## In-Ga-Zn oxide (amorphous, 2:1:2 metal atomic ratio), O atom (bonded to 1 In, 1 Ga and 1 Zn; 3.39 Å from the defect) at an O vacancy holding one H (charge +1; as H on metal; the missing O was bonded to 3 In; nearest metals In at 2.1 Å, In at 2.1 Å, In at 2.6 Å, In at 3.3 Å and Zn at 3.5 Å)
LAK on r²SCAN geometries results
remark: such values missed their lab check; a learned potential made the glass
nuclear quadrupole coupling constant C_Q of ¹⁷O: 3.38 MHz

## In-Ga-Zn oxide (amorphous, 4:2:3 metal atomic ratio), O atom (bonded to 2 In and 2 Zn; 3.04 Å from the defect) at an O vacancy holding one H (charge +1; as H on metal; the missing O was bonded to 3 In and 1 Zn; nearest metals In at 2.1 Å, In at 2.3 Å, Zn at 2.4 Å, In at 2.7 Å and Zn at 3.1 Å)
r2SCAN results
remark: such values missed their lab check; a learned potential made the glass
nuclear quadrupole coupling constant C_Q of ¹⁷O: 2.48 MHz
quadrupolar asymmetry parameter η_Q: 0.07

## amorphous InGaZnO4, O atom (bonded to 2 In and 2 Zn; 3.78 Å from the defect) at an O vacancy holding one H (charge +1; as H on metal; the missing O was bonded to 1 In, 1 Ga and 1 Zn; nearest metals Ga at 2.0 Å, In at 2.3 Å, Zn at 2.5 Å, Ga at 2.8 Å and Ga at 3.2 Å)
HSE06 on r²SCAN geometries results
remark: such values missed their lab check; a learned potential made the glass
nuclear quadrupole coupling constant C_Q of ¹⁷O: -1.90 MHz

## amorphous In-Zn oxide (In:Zn = 1:3), O atom (bonded to 2 In and 2 Zn; 3.87 Å from the defect) at an O vacancy holding one H (charge -1; as H on metal; the missing O was bonded to 1 In and 3 Zn; nearest metals Zn at 2.0 Å, Zn at 2.1 Å, Zn at 2.4 Å, In at 2.5 Å and Zn at 3.1 Å)
LAK on r²SCAN geometries results
remark: such values missed their lab check; a learned potential made the glass; it may ionize in a larger cell; metals trap two of the electrons, and in HSE06 such forms are almost never as stable as charge +1; includes a lasting rearrangement of the glass
nuclear quadrupole coupling constant C_Q of ¹⁷O: 3.18 MHz

## amorphous In-Ga mixed oxide with a molar In-to-Ga ratio of 1:1, O atom (bonded to 2 In and 2 Ga; 3.01 Å from the defect) at an O vacancy holding one H (charge -1; as H on metal; the missing O was bonded to 1 In and 2 Ga; nearest metals Ga at 1.9 Å, Ga at 2.0 Å, In at 2.2 Å, In at 3.1 Å and Ga at 3.2 Å)
LAK on r²SCAN geometries results
remark: such values missed their lab check; a learned potential made the glass; it may ionize in a larger cell; metals trap two of the electrons, and in HSE06 such forms are almost never as stable as charge +1
nuclear quadrupole coupling constant C_Q of ¹⁷O: 3.05 MHz

## amorphous In-Ga-Zn oxide (In:Ga:Zn = 2:1:1), O atom (neighbours Ga at 1.85 Å (which has 5 O), Zn at 2.10 Å (4 O), Zn at 2.10 Å (4 O), In at 2.17 Å (6 O); 2.37 Å from the defect) at interstitial H (charge -1; as H on metal; nearest metals In at 1.8 Å, Zn at 1.9 Å, Zn at 1.9 Å, Zn at 2.3 Å and Ga at 3.2 Å)
HSE06 on r²SCAN geometries results
remark: such values missed their lab check; a learned potential made the glass; usually not the lowest form at this charge
nuclear quadrupole coupling constant C_Q of ¹⁷O: 3.51 MHz
quadrupolar asymmetry parameter η_Q: 0.70

## amorphous In-Zn mixed oxide with a molar In-to-Zn ratio of 1:2, O atom (bonded to 1 In and 3 Zn at 1.97 to 2.07 Å), melt-quench model no. 2, without defects
r2SCAN results
remark: such values missed their lab check; a learned potential made the glass
nuclear quadrupole coupling constant C_Q of ¹⁷O: -1.20 MHz
quadrupolar asymmetry parameter η_Q: 0.47

## In-Ga-Zn oxide (amorphous, 1:1:4 metal atomic ratio), O atom (bonded to 1 Ga and 2 Zn; to 1 In, 1 Ga and 2 Zn without the defect; 2.67 Å from the defect) at an O vacancy (charge +2; the missing O was bonded to 1 In, 1 Ga and 1 Zn; nearest metals In at 2.2 Å, Zn at 2.3 Å, Ga at 2.8 Å, Zn at 3.1 Å and Zn at 3.4 Å)
LAK on r²SCAN geometries results
remark: such values missed their lab check; a learned potential made the glass
nuclear quadrupole coupling constant C_Q of ¹⁷O: 4.11 MHz

## In-Ga-Zn oxide (amorphous, 1:1:2 metal atomic ratio), O atom (bonded to 1 In, 1 Ga and 2 Zn at 1.89 to 2.12 Å), melt-quench model no. 6, without defects
r²SCAN with semicore states results
remark: such values missed their lab check; a learned potential made the glass; the sign means little, as η is near 1
nuclear quadrupole coupling constant C_Q of ¹⁷O: 2.71 MHz

## amorphous In-Ga-Zn oxide (In:Ga:Zn = 1:2:1), O atom (bonded to 1 In, 1 Ga and 1 Zn; 2.84 Å from the defect) at an O vacancy (charge +2; the missing O was bonded to 3 Ga; nearest metals Ga at 2.5 Å, Ga at 2.6 Å, Ga at 2.8 Å, Zn at 3.5 Å and Ga at 3.6 Å)
r2SCAN results
remark: such values missed their lab check; a learned potential made the glass; includes a lasting rearrangement of the glass
nuclear quadrupole coupling constant C_Q of ¹⁷O: -4.54 MHz
quadrupolar asymmetry parameter η_Q: 0.74

## amorphous In-Ga-Zn oxide (In:Ga:Zn = 3:1:1), O atom (bonded to 2 In and 1 Zn at 1.91 to 2.11 Å), defect-free, quenched sample 1
HSE06 on r²SCAN geometries results
remark: such values missed their lab check; a learned potential made the glass
nuclear quadrupole coupling constant C_Q of ¹⁷O: 5.23 MHz

## amorphous In-Ga-Zn oxide (In:Ga:Zn = 10:1:1), O atom (bonded to 2 In and 1 Zn at 1.92 to 2.11 Å), defect-free, quenched sample 3
HSE06 on r²SCAN geometries results
remark: such values missed their lab check; a learned potential made the glass
nuclear quadrupole coupling constant C_Q of ¹⁷O: 5.87 MHz

## In-Ga-Zn oxide (amorphous, 1:3:2 metal atomic ratio), O atom (bonded to 1 In and 2 Ga; 3.04 Å from the defect) at interstitial H (charge -1; as H on metal; nearest metals Zn at 1.6 Å, In at 2.1 Å, Ga at 2.4 Å, Ga at 3.1 Å and Ga at 3.2 Å)
HSE06 on r²SCAN geometries results
remark: such values missed their lab check; a learned potential made the glass; usually not the lowest form at this charge; includes a lasting rearrangement of the glass
nuclear quadrupole coupling constant C_Q of ¹⁷O: 5.57 MHz

## amorphous Ga-Zn mixed oxide with a molar Ga-to-Zn ratio of 1:1, O atom (bonded to 2 Ga and 1 Zn at 1.84 to 2.06 Å), melt-quench model no. 2, without defects
HSE06 on r²SCAN geometries results
remark: such values missed their lab check; a learned potential made the glass
nuclear quadrupole coupling constant C_Q of ¹⁷O: -3.24 MHz

## amorphous In-Zn mixed oxide with a molar In-to-Zn ratio of 1:1, O atom (bonded to 3 In; 3.63 Å from the defect) at an O vacancy holding one H (charge +1; as H on metal; the missing O was bonded to 4 In; nearest metals In at 2.1 Å, In at 2.1 Å, In at 2.4 Å, In at 2.5 Å and In at 3.6 Å)
r2SCAN results
remark: such values missed their lab check; a learned potential made the glass
nuclear quadrupole coupling constant C_Q of ¹⁷O: 5.25 MHz
quadrupolar asymmetry parameter η_Q: 0.14

## amorphous Ga-Zn mixed oxide with a molar Ga-to-Zn ratio of 5:1, O atom (bonded to 3 Ga and 1 Zn; 3.27 Å from the defect) at interstitial H (charge -1; as H on metal; nearest metals Ga at 1.6 Å, Ga at 2.4 Å, Ga at 2.9 Å, Ga at 3.0 Å and Zn at 3.1 Å)
HSE06 on r²SCAN geometries results
remark: such values missed their lab check; a learned potential made the glass; usually not the lowest form at this charge
nuclear quadrupole coupling constant C_Q of ¹⁷O: 1.56 MHz